## W(110) (clean surface), dichlorobis(cyclopentadienyl)hafnium adsorbed on a full inhibitor layer of (dimethylamino)trimethylsilane (bound by SiMe3(NMe2) → SiC5H14N* + ½ H2; 2.0 per nm²), less one molecule per cell,, simulation cell cross-section 1.48 nm²
transition-state theory on rev-vdW-DF2//r2SCAN+rVV10 results
remark: not checked against measurements; with estimated vibrations
Arrhenius E_des for intact molecular desorption at 250 °C: 1.63 eV
common logarithm of k_des in s⁻¹ for the molecularly adsorbed species leaving intact at 150 °C: -0.7
common logarithm of k_des in s⁻¹ for the molecularly adsorbed species leaving intact at 250 °C: 3.0
common logarithm of k_des in s⁻¹ for the molecularly adsorbed species leaving intact at 350 °C: 5.5

## a-Si3N4 with 4.3 NH2/nm² and 4.3 NH/nm², Mo(CO)6 adsorbed on a full inhibitor layer of butanoic acid (bound by nPrCOOH + NH2* → C4H7O2* + NH3; 4.3 per nm²), less one molecule per cell,, simulation cell cross-section 1.16 nm²
transition-state theory on r2SCAN+rVV10 results
remark: not checked against measurements; one patch of a glass that a learned potential made; the slab has a lower form; with estimated vibrations
Arrhenius E_des for intact molecular desorption at 250 °C: 0.53 eV
log10 of the prefactor of molecular desorption in s⁻¹ at 250 °C: 16.4
common logarithm of k_des in s⁻¹ for the molecularly adsorbed species leaving intact at 150 °C: 10.0
common logarithm of k_des in s⁻¹ for the molecularly adsorbed species leaving intact at 250 °C: 11.3
common logarithm of k_des in s⁻¹ for the molecularly adsorbed species leaving intact at 350 °C: 12.1

## Ru(0001) (clean surface), tetrakis(dimethylamido)hafnium adsorbed on a full inhibitor layer of chlorotrimethylsilane (bound by SiMe3Cl → SiC3H8Cl* + ½ H2; 1.9 per nm²), less one molecule per cell,, simulation cell cross-section 1.57 nm²
transition-state theory on rev-vdW-DF2//r2SCAN+rVV10 results
remark: not checked against measurements; the inhibitors move aside, over an unknown barrier; the reference layer relaxed to a lower form; with estimated vibrations
Arrhenius E_des for intact molecular desorption at 250 °C: 1.70 eV
common logarithm of k_des in s⁻¹ for the molecularly adsorbed species leaving intact at 150 °C: 3.3
common logarithm of k_des in s⁻¹ for the molecularly adsorbed species leaving intact at 250 °C: 7.2
common logarithm of k_des in s⁻¹ for the molecularly adsorbed species leaving intact at 350 °C: 9.8

## amorphous SiO2 surface bearing 4.1 OH groups per nm², tris(dimethylamino)(methyl)silane adsorbed, simulation cell cross-section 1.45 nm²
transition-state theory on HSE06-D3(BJ)//r2SCAN+rVV10 results
remark: not checked against measurements; one patch of a glass that a learned potential made; the slab has a lower form
Arrhenius E_des for intact molecular desorption at 250 °C: 1.18 eV
common logarithm of k_des in s⁻¹ for the molecularly adsorbed species leaving intact at 150 °C: 6.3
common logarithm of k_des in s⁻¹ for the molecularly adsorbed species leaving intact at 250 °C: 9.0
common logarithm of k_des in s⁻¹ for the molecularly adsorbed species leaving intact at 350 °C: 10.8
common logarithm of k_des in s⁻¹ for the molecularly adsorbed species leaving intact at 450 °C: 12.1

## Mo(110) (clean surface), tetrakis(dimethylamido)hafnium adsorbed on a full inhibitor layer of aniline (bound by aniline → C6H6N* + ½ H2; 2.6 per nm²), simulation cell cross-section 1.54 nm²
transition-state theory on r2SCAN+rVV10 results
remark: not checked against measurements; with estimated vibrations
Arrhenius E_des for intact molecular desorption at 250 °C: 0.78 eV
log10 of the prefactor of molecular desorption in s⁻¹ at 250 °C: 19.1
common logarithm of k_des in s⁻¹ for the molecularly adsorbed species leaving intact at 150 °C: 9.8
common logarithm of k_des in s⁻¹ for the molecularly adsorbed species leaving intact at 250 °C: 11.6
common logarithm of k_des in s⁻¹ for the molecularly adsorbed species leaving intact at 350 °C: 12.8

## amorphous Al2O3 surface bearing 7.2 OH groups per nm², Mo(CO)6 adsorbed on a full inhibitor layer of aniline (bound by aniline + OH* → C6H6N* + H2O; 4.5 per nm²), less one molecule per cell,, simulation cell cross-section 1.11 nm²
transition-state theory on r2SCAN+rVV10 results
remark: not checked against measurements; one patch of a glass that a learned potential made; the slab has a lower form; with estimated vibrations
Arrhenius E_des for intact molecular desorption at 250 °C: 0.36 eV
log10 of the prefactor of molecular desorption in s⁻¹ at 250 °C: 16.4
common logarithm of k_des in s⁻¹ for the molecularly adsorbed species leaving intact at 150 °C: 12.1
common logarithm of k_des in s⁻¹ for the molecularly adsorbed species leaving intact at 250 °C: 12.9

## amorphous HfO2 surface bearing 6.7 OH groups per nm², MoCl5 adsorbed, simulation cell cross-section 1.19 nm²
transition-state theory on rev-vdW-DF2//r2SCAN+rVV10 results
remark: not checked against measurements; includes a rearrangement of the surface; one patch of a glass that a learned potential made
Arrhenius E_des for intact molecular desorption at 250 °C: 2.35 eV
common logarithm of k_des in s⁻¹ for the molecularly adsorbed species leaving intact at 150 °C: -10.1
common logarithm of k_des in s⁻¹ for the molecularly adsorbed species leaving intact at 250 °C: -4.7
common logarithm of k_des in s⁻¹ for the molecularly adsorbed species leaving intact at 350 °C: -1.0
common logarithm of k_des in s⁻¹ for the molecularly adsorbed species leaving intact at 450 °C: 1.6